DFT results

Q: What does DFT-PBEsol give for the (101) surface of CaAg2Ge2 (space group I4/mmm)?
A: The surface energy is 0.94 J/m².

Task: estimate the DFT-r2SCAN result for the (11-1) surface plane of Cu2ZnSiTe2S2 (space group C2, no. 5).
Answer: surface energy 0.31 J/m²